DFT results

Formula, Space group, Case, Theory, Remark, Result
α-cristobalite SiO2(101) slab with 4.9 single Si–OH groups per square nanometer of surface, -, "reaction O-H* + BF3 → O-BF2* + HF (first ligand exchange), simulation box cross-sectional area: 1.63 nm2", HSE06-D3(BJ)//r²SCAN+rVV10, -, "theoretical gap of the thin slab with its surface states (before the step) 7.75 eV; highest occupied level of the slab (before the step, relative to vacuum) -9.19 eV; lowest unoccupied level of the slab (before the step, relative to vacuum) -1.44 eV; theoretical gap of the thin slab with its surface states (at the transition state) 7.75 eV; theoretical gap of the thin slab with its surface states (after the step, with any gaseous product gone) 7.82 eV; highest occupied level of the slab (after the step, with any gaseous product gone, relative to vacuum) -9.30 eV"
β-Si3N4(10-10) with 4.5 NH2 and 4.5 NH per nm², -, "band of the Si-C stretch of CH3 bonded to Si (mixed with the rock of CH3 bonded to Si; 3 modes per cell) at the reacting site after the step N-H* + SiMe3(NMe2) → N-SiMe3* + HNMe2, 1.3 nm² cell", PBEsol, the product may have lower forms, mean length of the stretching bonds 1.880 Å
gas-phase reaction Mo(MeCp)(CO)(NO) + Si(OH)(CH3)(OSiH3)2 → MoH(OSi(CH3)(OSiH3)2)(MeCp)(CO)(NO), -, second reactant: a molecular model of a silanol beside a methyl; surface modeled: a low-k organosilicate, transition-state theory with Eckart tunneling on ωB97M-V//ωB97X-D3(BJ), "not checked against measurements; overstated, as the saddle lies below the reactants", "log10 of the rate constant in cm³ molecule⁻¹ s⁻¹ (100 °C, high-pressure limit) -13.4; log10 of the rate constant in cm³ molecule⁻¹ s⁻¹ (200 °C, high-pressure limit) -14.3; log10 of the rate constant in cm³ molecule⁻¹ s⁻¹ (300 °C, high-pressure limit) -14.8; log10 of the rate constant in cm³ molecule⁻¹ s⁻¹ (400 °C, high-pressure limit) -15.2"
reaction Ti(N(CH3)2)3(Cp)* → Ti(N(CH3)2)3* + (Cp)* on Si-terminated C54-TiSi2(111) precovered with 17.6 Ti per nm², -, slab area 1.82 × 10⁻¹⁴ cm² per cell, RPBE//rev-vdW-DF2, the program warned about an electronic state; an adsorbed state may be short-lived, activation barrier from the adsorbed reactant 0.00 eV
amorphous 10:1:1 indium-gallium-zinc oxide, -, "In atom (bonded to 5 O; 2.86 Å from the defect) at interstitial H (charge -1; as H on metal; nearest metals In at 1.8 Å, Zn at 2.7 Å, In at 2.9 Å, In at 3.3 Å and Ga at 3.3 Å)", HSE06 on r²SCAN geometries, "such values missed their lab check, which had only other elements; a learned potential made the glass; the structure isn't a minimum in HSE06; usually not the lowest form at this charge", quadrupole coupling C_Q of ¹¹⁵In -200 MHz
solid Ga(thd)3, -, "molecular crystal, C2/c, Z = 4 per primitive cell, hypothetical packing taken from the Sc analogue, ordered model of a disordered structure", rev-vdW-DF2, this method missed its lab check on differences between like compounds; this functional's sublimation energies depend on the pseudopotentials, static sublimation energy (no vibrations) 151.3 kJ/mol; sublimation enthalpy at 298 K (estimated as the static energy minus 2RT) 146.3 kJ/mol; energy to separate the crystal into unrelaxed molecules 158.7 kJ/mol; energy change of a free molecule on relaxing from its shape in the crystal -7.4 kJ/mol
4H-SiC, -, "gallium incorporated on the silicon sublattice paired with vanadium incorporated on the silicon sublattice, 4H polytype, charge -1, spin 1/2, on the hexagonal site of Si and the quasi-cubic site of Si, about Cs symmetry, nucleus: V with 4 C at 1.92 to 1.98 Å, part of the defect and with the most spin", DD-PBE0 on HSE06 geometries, not checked against measurements, quadrupole coupling eQVzz/h of ⁵¹V -5.25 MHz
gas-phase protolysis MgCp2 + HCOOH → Mg(HCOO)Cp + CpH, -, -, ωB97X-D3(BJ), -, Mg-O distance (new bond in the first product) 2.03 Å; Mg-O Mayer bond order (new bond in the first product) 0.90; Hirshfeld charge on the Mg in the first product 0.57 e; H-C distance (new bond in the second product) 1.11 Å; H-C Mayer bond order (new bond in the second product) 0.92
"atomic N adsorbed on GaN(0001), with H on three in four of the top Ga atoms", -, at an adsorbate coverage of 0.95 per square nanometre, r²SCAN+rVV10, "not checked against measurements; the slab has an unscreened polarization field; at best metastable, as a reacted form is lower in r2SCAN+rVV10; a bond of the surface opens", adsorption energy (negative if bound) -1.43 eV; adsorption energy (against half a free N2 molecule) 3.37 eV
zinc-blende GaAs, F-43m, "As on Ga's site next to S on As's site, in its lowest form at each charge", HSE06, -, "relaxation volume (charge +1, Fermi level at the valence band top) 5.1 Å³; relaxation volume (charge +1, Fermi level at the conduction band bottom) 23.8 Å³; slope of the formation energy with tensile biaxial strain in the (001) plane (charge +1, Fermi level at the valence band top) -26 meV/%; slope of the formation energy with tensile strain under uniaxial stress along [110] (charge +1, Fermi level at the valence band top, minimum over orientations) -65 meV/%; slope of the formation energy with tensile strain under uniaxial stress along [110] (charge +1, Fermi level at the valence band top, maximum over orientations) 40 meV/%"
"α-In2Se3-type AlInSSe2 monolayer, atomic planes Se/Al/S/In/Se from bottom to top", -, "AbBaC polar variant clamped to the reference lattice, the reference being the polar form with tetrahedral metal at the bottom", PBEsol, not checked against measurements, energy relative to the polar form 3.31 meV per 5-atom cell
amorphous 3:2:1 indium-gallium-zinc oxide, -, "O atom (bonded to 3 In, 1 Ga and 1 Zn; 3.67 Å from the defect) at interstitial H (charge -1; as H on metal; nearest metals In at 1.8 Å, In at 2.2 Å, Zn at 2.8 Å, In at 3.2 Å and Ga at 3.4 Å)", r²SCAN, such values missed their lab check; a learned potential made the glass; usually not the lowest form at this charge, quadrupole coupling C_Q of ¹⁷O -2.72 MHz; field-gradient asymmetry η 0.66
clean Cu(100) surface, -, "B atom (bonded to 3 Cl, and to 2 Cu of the surface) of intact adsorbed BCl3, surface concentration Γ = 0.99 nm⁻²", RPBE ΔSCF on r²SCAN+rVV10 geometries, "its lab check passed, but had no case like this", "core-level B 1s binding energy (from the Fermi level, calibrated to one measured line) 191.56 eV"
rutile TiO2 with 1 Ti replaced by Sb and 1 O by N in a supercell of 16 formula units, -, "lowest-energy configuration found, zero stress, Fmm2, ideal rutile axes a ≤ b", LDA, not checked against measurements, lattice constant a 4.563 Å; lattice constant b 4.563 Å; lattice constant c 2.938 Å; volume per formula unit 30.59 Å³; largest deviation of a cell angle from 90° 0.2 degrees
"HfO2 (amorphous, 6.7 surface F per nm²)", -, "surface Hf atom (bonded to 3 O and 3 F, and to S of the adsorbate; 2.7 Å below the adsorbate-free surface's top heavy atom) beside intact adsorbed H2S, surface concentration Γ = 0.84 nm⁻²", PBEsol ΔSCF on r²SCAN+rVV10 geometries, "its lab check passed, but had no case like this; one small patch, and a learned potential made the glass; the surface is metastable, as it has a lower form; its calibration, in a metal, may not carry over; less sure for a transition metal in a compound", "core-level Hf 4f7/2 binding energy (from the vacuum level of the adsorbate-free surface, calibrated to one measured line) 22.20 eV"
TaN, P-6m2, "vacancy-mediated migration of iron, on the N sublattice, in a pair with one N vacancy", optB86b-vdW on r²SCAN geometries, not checked against measurements; may not be converged with the cell's size, solute-vacancy binding energy (positive if they attract) 2.45 eV
bixbyite-structured In2O3 (111) surface without adsorbates, -, "etch step *InF + HF(g) → *InF-F + H (on 1 O) (HF splitting its H-F bond; once the site has reacted with 1 HF), simulation box with 1.78 nm² in-plane area", RPBE//r²SCAN+rVV10, not checked against measurements, adsorption energy before reaction (negative if bound) -0.57 eV; reaction energy (from the separated reactants to the product) -0.59 eV
Ta4N3, I4/mmm, "indium hopping between interstitial positions, vacancy-ordered B1 superstructure", PBEsol on r²SCAN geometries, not checked against measurements, migration barrier (within the (001) plane) 3.58 eV; upper bound on the migration barrier (in all three dimensions) 3.98 eV; solution energy at the highest saddle (against bulk In) 12.09 eV
diamond cubic Si, Fd-3m, "Bi on Si's site next to Te on Si's site, in its lowest form at each charge", r²SCAN, -, "lowest principal value of the elastic dipole (positive if it expands the crystal) (charge +1, Fermi level at the valence band top) 14.8 eV; middle principal value of the elastic dipole (positive if it expands the crystal) (charge +1, Fermi level at the valence band top) 14.8 eV; highest principal value of the elastic dipole (positive if it expands the crystal) (charge +1, Fermi level at the valence band top) 19.9 eV"
"Si-doped GaAlAs2 (P-4m2, 1.56% of As sites substituted, 3.4×10²⁰ cm⁻³)", -, "ordered alloy, neutral dopants in a periodic supercell, undoped r2SCAN lattice parameters", r²SCAN, the same calculation in HSE06 missed its lab check, change from spin-orbit coupling in the optical effective mass (undoped host with as many holes in rigid bands) 23 %
clean W(110) surface, -, "surface W atom (bonded to 10 W, and to I of the adsorbate; level with the adsorbate-free surface's top heavy atom; one of 6 alike) beside reacted TiI4 (split into I3Ti (on W) and I (on W)), surface concentration Γ = 0.88 nm⁻²", r²SCAN+rVV10, other products may be lower, shortest bond length W-W 2.68 Å; longest bond length W-W 3.16 Å; bond length W-I (to the adsorbate) 3.05 Å
reactant adduct in the vapor-phase protolysis step Sc(OH)2Br + H2O → Sc(OH)3 + HBr, -, spin singlet, ωB97X-D3(BJ), -, Sc-Br distance (bond that the reaction breaks) 2.52 Å; Sc-Br Mayer bond order (bond that the reaction breaks) 0.82; H-O distance (bond that the reaction breaks) 0.97 Å; H-O Mayer bond order (bond that the reaction breaks) 0.94; Sc-O distance (bond that the reaction forms) 2.23 Å; Sc-O Mayer bond order (bond that the reaction forms) 0.35
1T-HfS2, -, ruthenium at an interstitial site, r²SCAN+rVV10, the spin is unsure; a lower state may be missing, "local moment on the Ru atom (charge 0, in its PAW sphere) 1.51 μB; local moment on the Ru atom (charge -1, in its PAW sphere) 0.90 μB"
substitutional Ti on Si sites at the Σ11 (113)[1-10] symmetric tilt grain boundary of fluorite-type NiSi2, -, one solute per 0.72 nm² of boundary area, PBEsol, not checked against measurements; the cut leaves faces that lie above the crystal's plain ones, Rice-Wang change in the work of separation per solute atom (negative if embrittling) (solute left where the cleavage finds it) 2.03 eV
non-crystalline In-Ga oxide of metal composition In:Ga = 1:5, -, "In atom (bonded to 6 O; 2.81 Å from the defect) at interstitial H (charge -1; as H on metal; nearest metals Ga at 1.7 Å, In at 1.8 Å, Ga at 2.3 Å, In at 2.8 Å and Ga at 3.6 Å)", r²SCAN, "not checked against measurements; a learned potential made the glass; usually not the lowest form at this charge; without the cell's charged background, about 0.2 eV higher per unit of positive charge; with the core hole its sign may differ", initial-state In 1s binding-energy shift (relative to its element's mean in the defect-free film) 0.25 eV; initial-state In 1s binding-energy shift (relative to the same atom without the defect) -0.01 eV
amorphous 4:1:1 indium-gallium-zinc oxide, -, "Ga atom (bonded to 4 O at 1.82 to 1.87 Å) (the 2nd highest in coupling of 3 such), defect-free quenched configuration #5", HSE06 on r²SCAN geometries, such values missed their lab check; a learned potential made the glass, quadrupole coupling C_Q of ⁷¹Ga 6.9 MHz
monolayer of WSe2, -, "one impact of a neutral 15 eV Ar atom, incident along the normal, aimed at a point 0.1 Å from the highest W atom, on a line that passes 1.84 Å from Se at the top and 1.87 Å from Se at the top, slab at 0 K, at the moment of the greatest force on the projectile", PBEsol on r²SCAN geometries, "not checked against measurements; one trajectory, not a mean", potential energy (relative to the slab at rest and the projectile far away) 10.23 eV
the reaction Al(C2H5)2(acac)* → Al(C2H5)2* + acac* on Al-terminated NiAl(100), -, acac: acetylacetonate, rev-vdW-DF2, "this method missed its lab check; only an estimate, as no saddle converged", activation barrier from the adsorbed reactant 1.06 eV; energy of the transition state relative to the gas-phase reactant -2.16 eV
MgZnO2, Pmc2_1, "ruthenium incorporated on the magnesium sublattice, ordered phase of the alloy", DD-RSH-CAM, -, emission width at 300 K (hole capture at charge 0) 0.70 eV
an O vacancy with 2 N in place of 2 O beside it near the interface of amorphous HfO2 on amorphous In2O3, -, 2.4 Å into the amorphous In2O3 from interface 1, r²SCAN, one site in one model; a lower structure may be missing; the defect moves or rebonds away from this site; an unsure charge correction; not checked against measurements, passivation reaction energy (negative if exothermic) exchanging atoms with N2 molecules and O2 molecules (Fermi level at mid-gap of amorphous In2O3) 5.78 eV
gas-phase oxidative addition Ru(cymene) + PH3 → RuH(cymene)(PH2), -, cymene: p-cymene, ωB97X-D3(BJ) (ωB97X-V for some structures), -, reaction entropy at 298 K and 1 bar -171.3 J/(mol K); zero-point contribution to the reaction enthalpy 12.1 kJ/mol
non-crystalline In-Ga oxide of metal composition In:Ga = 1:1, -, "O atom (bonded to 3 Ga; 3.98 Å from the defect) at interstitial H (charge -1; as H on metal; nearest metals Ga at 1.5 Å, Ga at 1.7 Å, Ga at 2.9 Å, In at 3.0 Å and In at 3.3 Å)", HSE06 on r²SCAN geometries, such values missed their lab check; a learned potential made the glass; usually not the lowest form at this charge, quadrupole coupling C_Q of ¹⁷O 4.77 MHz